According to PBEsol, a film, in (001) orientation, of barium monosilicide (about 10 Å thick, with La for the outermost Ba) has a WF of 3.0 eV. According to HSE06, a (11-20)-oriented surface of Sn$_2$SSe (R-3m) (6.3 Å film) (remark: doubtful: the step to a band edge, which was taken from another method's bands, may not hold here) has a WF of 4.5 eV. According to WC, the (010) surface of CoNiSi2 (Pmn21) (10.3 Å film) has a WF of 4.8 eV. According to PBEsol, a (100)-oriented surface of ScTaB$_2$ (Pmn2$_1$) (6.3 Å film) has a WF of 3.7 eV. At the PBEsol level, substitutional Bi on the Te site (Bi$_{Te}$) (site 1 of 3) in a sheet of Sb$_4$S$_3$Te$_3$ (1 in 6) (remark: doubtful) shows a WF of 5.6 eV. As measured, the (111) surface of Nb (Im-3m) has a work function of 4.36 eV (bcc, single crystal, (111) face). According to PBE, a (111)-oriented surface of bcc niobium (17.9 Å film) has a WF of 4.0 eV. Measurements on VSi2 (P6222) find a work function of 3.2 eV (298 K). At the PBEsol level, a (0001)-oriented surface of C40 vanadium disilicide (P6$_4$22) (6.4 Å film) shows a WF of 4.1 eV. According to PBE, a (010)-oriented surface of WIrO$_4$ (Cmmm) (13.4 Å film) has a WF of 4.8 eV. According to PBE, a hafnium substitutional on antimony in a sheet of GeBiSbTe4 (sublattice concentration 1/4) (remark: doubtful) has a WF of 4.6 eV. When SrB6 (Pm-3m) is measured, the work function is 2.67 eV (thermionic emission). According to PBEsol+D3, a (110)-oriented surface of strontium hexaboride (Pm-3m) (11.8 Å film) has a WF of 4.8 eV. In the lab, NiSi (Pnma) shows a work function of 4.84 eV. According to r2SCAN+rVV10, a (001)-oriented surface of B20 nickel monosilicide (P2$_1$3) (4.5 Å film) has a WF of 4.8 eV. At the PBE level, a (001)-oriented surface of W$_2$MoSi$_6$ (C222) (6.6 Å film) shows a WF of 4.3 eV.